Computed values

According to r²SCAN, a (110) slab of HfCrFeAl intermetallic (F-43m, no. 216) (d_slab = 4.3 Å) (remark: doubtful) has a work function φ of 4.0 eV.
At the r²SCAN level, a (101) slab of PtPd2Al intermetallic (I4/mcm, no. 140) (d_slab = 6.7 Å) shows a work function φ of 5.0 eV.
According to r2SCAN+SOC, a (111) slab of MgGa3 intermetallic (Pm-3m, no. 221) (d_slab = 4.8 Å) has a work function φ of 4.0 eV.
At the rev-vdW-DF2 level, a (10-10)-oriented film of Mg3Y2Au4 intermetallic (thickness ≈ 8 Å, indices referred to the ordered cell) shows a work function φ of 3.5 eV.
At the r²SCAN level, a (100) slab of FePd2Ni6 intermetallic (C2/m, no. 12) (d_slab = 10.2 Å) shows a work function φ of 4.5 eV.
According to GGA-PBEsol, a (001) slab of rhodium zinc boride Rh6Zn5B (Immm, no. 71) (d_slab = 12.2 Å) has a work function φ of 4.8 eV.
According to r²SCAN, a (010) slab of Mg5VRh6 intermetallic (Cmmm, no. 65) (d_slab = 19.4 Å) has a work function φ of 4.0 eV.
According to r²SCAN, the (001) surface of ScPtGe (Pnma) (7.4 Å film) has a work function φ of 3.5 eV.
At the GGA-PBEsol level, a 2D form of chromium palladium oxide CrPd2O6 shows a work function φ of 7.0 eV.
At the optB88-vdW level, the (110) surface of Ca2YAg (P4mm) (7.7 Å film) shows a work function φ of 2.9 eV.
At the HSE12s level, a (001) slab of TiCoAl intermetallic (Cmcm, no. 63) (d_slab = 6.0 Å) shows a work function φ of 4.2 eV.
At the GGA-PBEsol level, CaLa2Pt2PdSn3 (010) (Amm2, no. 38) (d_slab = 13.1 Å) shows a work function φ of 2.8 eV.
According to GGA-PBEsol, ordered Zr0.5Ti0.5As (11-20) (P6_3mc, no. 186) (d_slab = 5.5 Å) has a work function φ of 4.1 eV.
At the MS1 level, a (010) slab of nickel silicide Ni3Si4 (C2/m, no. 12) (d_slab = 3.6 Å) shows a work function φ of 4.9 eV.
At the GGA-PBEsol level, the (11-20) surface of W2MoCrN4 (P-6m2) (5.6 Å film) shows a work function φ of 4.4 eV.
According to GGA-PBEsol, a (110) slab of titanium zinc oxide Ti2ZnO (Cmcm, no. 63) (d_slab = 8.7 Å) has a work function φ of 3.2 eV.